Calculations on SrCa3Pd (space group P4/mmm) with DFT (PBEsol) yield a volume of 37.4 Å^3/atom.
With r2SCAN+rVV10, we obtain for Ba4HgBi2 (space group I4/mcm) an enthalpy of formation of -0.83 eV atom⁻¹.